Q: What does DFT-r2SCAN give for D0a NbNi3?
A: The density of states within about 0.2 eV of the Fermi energy is 0.623 states/eV per atom.